DFT results

FeCoNiAl [#216], neutral Al on the Fe site (AlFe), 32-atom cell, from the pure elements / r2SCAN / formation energy: -0.98 eV
ScCo2NiC [#123], neutral Co on the Sc site (CoSc), 30-atom cell, from the pure elements / PBEsol / formation energy: 3.00 eV
CaBiO3 [#15], neutral missing O atom (VO) (site 2 of 3), 40-atom cell, from the pure elements / LDA (remark: doubtful: it includes the strain energy of another functional's geometry) / formation energy: 1.74 eV
Sc2HfIn3 [#123], neutral Hf on the In site (HfIn) (next to 4 Hf, 4 In and 4 Sc), 24-atom cell, from the pure elements / r2SCAN / formation energy: 0.87 eV
LaCuZnGa2 [#119], neutral Cu on the Ga site (CuGa), 25-atom cell, from the pure elements / r2SCAN / formation energy: 1.10 eV
Mg2PtGaO6 [#146], neutral missing Pt atom (VPt), 40-atom cell, from the pure elements / r2SCAN / formation energy: 7.49 eV
In2AlPAs2 [#164], neutral missing As atom (VAs), 24-atom cell, from the pure elements / optB88-vdW (remark: doubtful: it includes the strain energy of another functional's geometry) / formation energy: 0.48 eV
AlBrI2 [#8], neutral missing Al atom (VAl), 36-atom cell, from the pure elements / LDA (remark: doubtful: it includes the strain energy of another functional's geometry) / formation energy: 3.89 eV
CsRb2MgBr5 [#71], neutral Rb on the Cs site (RbCs), 36-atom cell, from the pure elements / SCAN+rVV10 (remark: doubtful: it includes the strain energy of another functional's geometry) / formation energy: 0.32 eV
Al3PO7 [R3m], neutral O vacancy (2-fold site), 33-atom cell, from the pure elements / PBEsol (remark: doubtful: two programs disagree under PBEsol) / formation energy: 4.72 eV
Ti3Mo2Pt [P4/mmm], neutral Pt-on-Mo antisite, 24-atom cell, from the pure elements / PBEsol / formation energy: -2.25 eV
Mg3GaAlN4 [Cc], neutral Ga-on-Al antisite, 36-atom cell, from the pure elements / r²SCAN+rVV10 (remark: doubtful: it includes the strain energy of another functional's geometry) / formation energy: 2.06 eV
Sc4O [#221], neutral missing Sc atom (VSc) (14-fold site), 35-atom cell, O-rich / r2SCAN / formation energy: 0.12 eV
ScPbIO6 [P312], neutral I interstitial, 27-atom cell, from the pure elements / SevenNet-l3i5 (machine-learned potential) / formation energy: 3.24 eV
ZrNb3N4 [P-6m2], neutral N vacancy (next to 6 Nb), 32-atom cell, from the pure elements / r2SCAN / formation energy: 3.33 eV
FeIr4ZnGa2 [P4/mmm], neutral N interstitial, 32-atom cell, from the pure elements / r2SCAN / formation energy: 3.61 eV
CdPo [F-43m], neutral Cd-on-Po antisite, 32-atom cell, Cd-rich / PBEsol / formation energy: 2.16 eV
K5F4Cl [#166], neutral missing K atom (VK) (site 2 of 3), 40-atom cell, from the pure elements / r2SCAN / formation energy: 5.41 eV
TaIr5 [#65], neutral missing Ir atom (VIr) (site 2 of 3), 36-atom cell, Ta-rich / PET-MAD-S 1.6 (machine-learned potential) / formation energy: 1.66 eV
Ti2Ir3Pt3 [#47], neutral missing Ti atom (VTi), 32-atom cell, from the pure elements / r2SCAN / formation energy: 4.55 eV
MgZn5S3Te3 [#156], neutral missing Te atom (VTe) (site 3 of 3), 36-atom cell, from the pure elements / MACE-MPA-0 (machine-learned potential) / formation energy: 2.29 eV
Sr5Ge2Sb [#69], neutral missing Sr atom (VSr) (9-fold site), 32-atom cell, from the pure elements / HSE06 (remark: doubtful: it includes the strain energy of another functional's geometry) / formation energy: 1.64 eV
SrHOI [#12], neutral missing H atom (VH), 32-atom cell, from the pure elements / HSE06 (remark: doubtful: it includes the strain energy of another functional's geometry) / formation energy: 3.06 eV
Mg4LaGa3 [#123], neutral missing Ga atom (VGa) (9-fold site), 32-atom cell, from the pure elements / r²SCAN+rVV10 (remark: doubtful: it includes the strain energy of another functional's geometry) / formation energy: 2.03 eV